Computed values

| crystal | space group | functional | r2SCAN resistivity of a square wire of width 8 nm at 300 K [uOhm cm] |
|---|---|---|---|
| Na2MgP | P4/nmm | r²SCAN | 36.5 |
| Ge1 La1 Pt1 | I4₁md | r²SCAN | 134.0 |